Simulation summary

When the (11-20) MoSi₃C₄ surface (P3m1) (4.6 Å thick layer) is calculated with DFT (PBEsol), the surface energy is 2.5 J/m2.